Simulation summary

In2Ga3AsSb4 [Cm], neutral Ga vacancy (site 3 of 3), 30-atom cell, from the pure elements by optPBE-vdW (remark: doubtful: it includes the strain energy of another functional's geometry) => energy of formation 1.59 eV
AgLaMgCa (1 1 0) surface [P4mm, tetragonal], 5.3 Å film by r2SCAN+SOC => electron work function 2.98 eV
Ga2InSc2N5 (0 1 0) surface [C2/m, monoclinic], 9.0 Å film by PET-OMat-S (machine-learned potential) => E_surf 0.77 J/m²
CaCo2N2 [I4/mcm] by r2SCAN+rVV10 => mean atomic volume 13.5 Å³/atom
PtSe [P42/m, tetragonal], neutral Pt vacancy (site 1 of 3), 32-atom cell by HSE06 => computed maximum bandgap in the neighbourhood of the Fermi energy 0.356 eV, computed energy gap between occupied and unoccupied states 0.000 eV
AgDyTe2 (0 0 1) surface [P-421m, tetragonal], 4.7 Å film by LDA+U => CBM depth below vacuum 4.40 eV
ordered In0.5Ga0.5N [Cm, monoclinic], C at the N position (site 8 of 8), 1 in 16 by MACE-MPA-0 (machine-learned potential) => substitutional energy 2.31 eV
In3NiPd (11-20) surface [P-3m1, trigonal], 6.7 Å film by HSE12s => electron work function 4.36 eV
GaAu (1 0 0) surface [Pnma, orthorhombic], 9.1 Å film by PBEsol+D3 => electron work function 4.37 eV
SrCu2Si2 [I4/mmm], (100) surface, 8.3 Å film by SOGGA => electron work function 3.80 eV
Ga3BNAs3 [P1, triclinic], neutral As vacancy (next to 4 Ga), 32-atom cell by HSE06 => density of states within about 0.4 eV of the Fermi energy 0.142 states/eV per atom
Mn2CoAl3 [P4/mmm], neutral Co vacancy, 24-atom cell by r2SCAN => density of states within about 0.4 eV of the Fermi energy 0.487 states/eV per atom, spin polarization P close to the Fermi level -25.99 %, total magnetic moment per cell 21.8 μ_B, largest atomic spin magnetic moment 2.980 μ_B
ordered Ta0.5Nb0.5W (1 1 0) surface [P4/mmm, tetragonal], 11.3 Å film by HSEsol+SOC => electron work function 4.89 eV
Ni4Co4Ti3Sc [Cm, monoclinic] by r2SCAN (remark: doubtful: the cells may be in different spin or electronic states, so their differences needn't come from the stated change) => alloy formation enthalpy from the R3m parent compounds ScTi3Co8 and ScTi3Ni8 -32.02 meV atom⁻¹
chromium antimony trisulfide (CrSbS3) [Pnma, orthorhombic], (0 0 1)-oriented surface, 12.5 Å film by PBEsol => valence band maximum below the vacuum level 4.82 eV
fcc cobalt, substitutional W atom, 1 in 27 by WC => density of states within about 0.4 eV of the Fermi energy 1.263 states/eV per atom, spin polarization P close to the Fermi level -54.35 %, largest atomic spin magnetic moment 1.633 μ_B
Bi3Sb3S2Te7 [P1, triclinic], Se at the Te position (site 1 of 7), 1 in 14 by mBEEF (remark: doubtful: it includes the strain energy of another functional's geometry) => substitutional energy -0.18 eV
LaMgNO [Pca21, orthorhombic] by AM05 (remark: doubtful: it includes the strain energy of another functional's geometry) => formation energy -2.02 eV atom⁻¹
Al3Rh2Nb (1 1 0) surface [P4/mmm, tetragonal], 8.3 Å film by MS-PBEl (remark: doubtful: it includes the strain energy of another functional's geometry) => E_surf 2.07 J/m²
BiMoTi2 [P4/mmm, tetragonal], neutral Ti antisite on the Mo site, 32-atom cell, from the pure elements by optB86b-vdW (remark: doubtful: it includes the strain energy of another functional's geometry) => energy of formation -0.25 eV
Cd2Rb2OSeS [P-1, triclinic] by HSE06 => average bond length from S to its 3 closest atoms 2.609 Å
NbCrBa2O6 [Fm-3m, cubic], Zn at the Cr position, 1 in 4 by HSE06 (remark: not the ground state) => computed maximum bandgap in the neighbourhood of the Fermi energy 3.219 eV, computed energy gap between occupied and unoccupied states 0.000 eV, total magnetic moment per cell 8 μ_B, largest atomic spin magnetic moment 2.467 μ_B
LaTaGe [P4/nmm] by PBEsol => min. optical phonon freq. at Γ (imag. as negative) 81.04 cm-1
MnCaCl4, Ga at the Mn position in a sheet, 1 in 6 by r2SCAN => lattice constant a 3.893 Å, length of lattice vector b 6.747 Å, separation of the outermost nuclei along the surface normal 2.877 Å, mean dopant-site bond length (CN = 6) 2.628 Å, ΔA_atom/A_atom 0.443 %
ThCaBr6 [Pmma, orthorhombic], atomically thin sheet, 2 layers by HSE06+D3(BJ) (remark: doubtful: the cell may not be fully relaxed) => computed minimum vertical band gap 3.311 eV
ZrRuFeSn [P-43m] by AM05 => density of states within about 0.4 eV of the Fermi energy 0.371 states/eV per atom
Fe5Si (10-10) surface [P-3m1, trigonal], 10.2 Å film by HSE06 => magnetic moment per atom 2.30 μB per atom
ordered W0.75Mo0.25 [C2/m, monoclinic], neutral W vacancy (site 3 of 3), 32-atom cell, Mo-rich by r2SCAN+D3(BJ)-ATM (remark: doubtful) => energy of formation 3.58 eV
Ca2AgGaN [P21/m], (010) surface, 7.2 Å film by r2SCAN => electron work function 2.75 eV
ordered GaP0.2As0.8 (1 0 0) surface [I-4m2, tetragonal], 4.0 Å film by WC => valence band maximum below the vacuum level 5.23 eV
Zn2Mg2Ca3, (100) thin film, about 11 Å thick (on the ordered crystal's own axes), with In for the outermost Mg by r2SCAN => density of states within about 0.2 eV of the Fermi energy 0.757 states/eV per atom
Al3Zn [C2/m, monoclinic], In at the Zn position, 1 in 9 by MACE-MPA-0 (machine-learned potential) => substitutional energy 0.55 eV